Simulation summary

compound; space group; case; method; result
rhombohedral bismuth antimonide Bi5Sb3; No. 160; -; r2SCAN+D4; volume 34.2 A^3/atom
orthorhombic CuIInP; No. 24; (100)-plane biaxial strain: -3%; LDA; "strain energy Es 8.259 meV per atom; half-trace of the in-plane stress tensor (compression negative) -1.770 GPa"